First-principles data

| Formula | Symmetry | Case | Method | Remark | Result |
|---|---|---|---|---|---|
| pseudomorphic V overlayer on clean TiN(100) | - | - | rev-vdW-DF2 | the same calculation in r2SCAN+rVV10 missed its lab check on wetting | energy cost per film atom of growing monolayer 1 from strain-free bulk metal (negative when wetting is favoured) 1.12 eV; layer-resolved formation energy per atom, ML 2, relative to unstrained bulk metal -0.50 eV; layer-resolved formation energy per atom, ML 3, relative to unstrained bulk metal -0.23 eV; Δγ for the first monolayer, bulk-metal reference 2.00 J m⁻² |
| bare Ru(0001) slab | - | reaction HfCp(NMe2)3 → Hf(C5H5)(NMe2)2* + NMe2* (HfCp(NMe2)3 = (cyclopentadienyl)tris(dimethylamido)hafnium) at a full inhibitor layer of hexanethiol (bound by HexSH → C6H13S* + ½ H2; 5.7 per nm²), less one molecule per cell,, 1.57 nm² cell, gas at 10 Pa | transition-state theory on rev-vdW-DF2//r2SCAN+rVV10 | not checked against measurements; a structure isn't fully relaxed; from a constrained structure, not a true saddle; the final products' energy is unknown; the inhibitors move aside, over an unknown barrier; with estimated vibrations | log10 of the net rate per site in s⁻¹ at 150 °C, for this reaction in the absence of competing ones -67.2; log10 of the net rate per site in s⁻¹ at 250 °C, for this reaction in the absence of competing ones -55.7; log10 of the net rate per site in s⁻¹ at 350 °C, for this reaction in the absence of competing ones -47.8 |
| Cu | Fm-3m, no. 225 | brittle cleavage along a (111) sheet of Sb solutes occupying Cu lattice sites, 4.52 Sb per nm² or 1 per 4 primitive cells of the plane, neutral cell, cut between atomic planes 2.06 Å apart | r2SCAN+rVV10 on r2SCAN geometries | the same calculation in r2SCAN missed its lab check | change in relaxed ideal work of fracture per Sb atom (energy at the new surface minus that in the bulk, negative if embrittling) -2.08 eV; relative change in relaxed work of separation with respect to the pure crystal -40.5 % |
| otherwise H-saturated Ge(110) surface | - | band of the torsion of SiH bonded to Ge (mixed with the bend of H bonded to Ge and Si; one mode per cell) at the reacting site after the step SiH3* → SiH* + H2(g) (at two bonded surface atoms (Ge-SiH3 and Ge-H)), 1.4 nm² cell | r2SCAN+rVV10 | not checked against measurements; this method's intensities are noisy on Si and Ge, and weak ones by twofold or more; the product may have lower forms | I_IR per cell (E ⊥ surface) 0.3 km/mol |
| intermediate of the gas-phase reaction C6H5NH2 + SiCl(OSiH3)3 → HCl + Si(OSiH3)3(NHC6H5) | - | singlet, whose only reacting bonds are the old H-N and the new Si-N; second reactant: a molecular model of a chloride; surface modeled: silica | r2SCAN-D4//ωB97X-D3(BJ) | not checked against measurements | enthalpy at 298 K with respect to the infinitely separated reactants 13.3 kJ mol⁻¹ |
| polar orthorhombic (Pca21) ZrO2 with Gd on 6.25% of the cation sites, Sc on 6.25% of the cation sites and compensating vacancies on 3.12% of the O sites | - | stress-free, one quasi-random Zr28Gd2Sc2O62 cell, single domain, axis 1 the long one and 3 along the polarization as counted from fluorite | PBEsol | not checked against measurements; a more distorted form of the stress-free polar phase is lower | piezo coefficient d33 -2.0 pm/V; piezo coefficient d31 1.0 pm/V; piezo coefficient d32 -3.9 pm/V; piezo coefficient d15 -0.2 pm/V; piezo coefficient d24 11.7 pm/V; thin-film piezoelectric coefficient d33,f along c, substrate-clamped -3.05 pm/V |
| β-SiC | - | boron substitutional on carbon | r2SCAN with HSE06 band edges | a further charge may be stable; this method missed its lab check | q_max (stable charge states) 0.00 e; q_min (lowest stable charge state) -1 e |
| beta-Si3N4 | - | arsenic substitutional on silicon, charge -2, spin 1/2, about C1 symmetry, nucleus: Si with 4 N at 1.70 to 1.76 Å, 2.91 Å from the atom with the most spin | HSE06 | this charge is never the stable one; the isotropic part lacks core polarization | ²⁹Si principal hyperfine coupling constant (smallest in magnitude) -16.5 MHz; ²⁹Si A-tensor principal component of second-largest magnitude -17.2 MHz; ²⁹Si HF tensor principal value A_ii (largest in magnitude) -20.4 MHz |
| isolated system of one neutral hydrogen atom and one neutral iridium atom | - | lowest electronic state found, spin-unrestricted | scalar-relativistic Hartree-Fock | unlike r2SCAN's | number of excess majority-spin electrons at a distance of 0.6 Å 2; number of excess majority-spin electrons at a distance of 0.7 Å 2; number of excess majority-spin electrons at a distance of 0.8 Å 2 |
| reaction Ti(N(CH3)2)2(NH)* → Ti(N(CH3)2)2N* + H* on N/Ti-terminated TiN(100) | - | - | r2SCAN+rVV10//rev-vdW-DF2 | this method puts whole depositions too far uphill | ΔE_rxn (species adsorbed separately) 0.40 eV |
| hydroxylated monoclinic HfO2(-111) surface with terminal and bridging OH densities of 2.3 and 2.3 nm⁻², respectively | - | reaction (O)2HfCl2* + H2O → (O)2HfCl(OH)* + HCl (co-reactant's ligand exchange; following O-H* + HfCl4 → O-HfCl3* + HCl and then O-H* + O-HfCl3* → (O)2HfCl2* + HCl; the grafted Hf is bonded to two O of the surface), 1.31 nm² cell | RPBE//r2SCAN+rVV10 | not checked against measurements; the reference surface relaxed to a lower form | adsorption energy before reaction (negative if bound) -0.86 eV; reaction energy ΔE, separated reactants → separated products 0.43 eV; E(separated products, best site found) − E(separated reactants) 0.15 eV; reaction energy excluding product desorption (separated reactants to adsorbed products) 0.39 eV; energy cost of desorbing the gaseous product from the surface 0.04 eV |
| ZnO | - | ruthenium substitutional on zinc, charge +3, spin 1/2, about Cs symmetry, nucleus: Zn with 3 O at 1.89 to 1.96 Å, 3.12 Å from the atom with the most spin | HSE06 | - | C_Q(⁶⁷Zn) 54.3 MHz; nuclear quadrupole coupling asymmetry η 0.22; integrated spin magnetization in the atom's Voronoi volume 0.008 electrons; l = 0 projected spin population in the atom's PAW sphere 0.002 electrons; PAW-sphere p spin population of the atom 0.003 electrons; atomic d spin population ρ_d (PAW sphere) 0.003 electrons |
| low-density non-crystalline InGaZnO4 (mass density 4.75 g/cm³) | - | In atom (bonded to 5 O; to 6 O without the defect; 2.50 Å from the defect) at an O vacancy (charge 0; the missing O was bonded to 2 In and 1 Zn; nearest metals In at 1.8 Å, Zn at 2.2 Å, In at 2.5 Å, Ga at 3.3 Å and In at 3.6 Å) | r2SCAN | not checked against measurements; a learned potential made the glass; includes a lasting rearrangement of the glass; with the core hole its sign may differ | In 1s binding energy shift in the initial-state approximation, relative to the In mean in the pristine film 0.54 eV; initial-state In 1s core-level binding energy shift relative to the same atom in the defect-free structure 0.74 eV |
| an SnS-type monolayer of SnTe at the transition state of uniform polarization reversal | - | doped by two symmetric gates, carriers at 300 K, atoms held fixed | r2SCAN+rVV10 | not checked against measurements | electronic free energy relative to its polar form with 10×10¹³ holes per cm² 10.54 meV per 4-atom cell; electronic free energy relative to its polar form with 3×10¹³ holes per cm² 11.11 meV per 4-atom cell; electronic free energy relative to its polar form with 1×10¹³ holes per cm² 10.62 meV per 4-atom cell; electronic free energy relative to its polar form with no carriers 10.37 meV per 4-atom cell; electronic free energy relative to its polar form with 1×10¹³ electrons per cm² 6.92 meV per 4-atom cell; electronic free energy relative to its polar form with 3×10¹³ electrons per cm² 0.29 meV per 4-atom cell |
| gas-phase dissociative electron attachment e⁻ + GaH2(OSiMe3) → GaH2⁻ + OSiMe3 | - | - | PBE0-D3(BJ)//ωB97X-D3(BJ) | not checked against measurements | 0 K thermochemical threshold energy 3.45 eV |
| gaseous GaH3(OH2) | - | name: aquatrihydridogallium | ωB97M-V without VV10//ωB97X-D3(BJ) | - | net dipole moment 3.68 D |